r2SCAN gives BeMgSi2P4 [I-4] (remark: doubtful: the cell and its end members may not have kept one structure) a ΔE_mix vs. I-42d MgSiP2 and I-42d BeSiP2 of 52.94 meV/atom.